{"compound": "MoCl3", "space_group": "R-3c", "method": "HSE06", "remark": "not the ground state", "formation energy from the elements [eV atom⁻¹]": -1.03, "measured": "MoCl3 (phase not stated): formation enthalpy -393.1 kJ/mol (298 K)"}
{"compound": "trigonal WTa5CN5", "space_group": "P3m1", "method": "SevenNet-0 (machine-learned potential)", "formation energy from the elements [eV atom⁻¹]": -0.71}
{"compound": "trigonal GaB2P2Sb", "space_group": "P3m1", "method": "PET-OMat-S (machine-learned potential)", "formation energy from the elements [eV atom⁻¹]": 0.05}
{"compound": "tetragonal MoCdSr2O6", "space_group": "I4/m", "method": "r2SCAN", "formation energy from the elements [eV atom⁻¹]": -2.50}